DFT results

Crystal & Space group & Functional & net spin moment [μB/atom] \\
\hline
KFe4B4 & P42/n & r²SCAN & 0.00 \\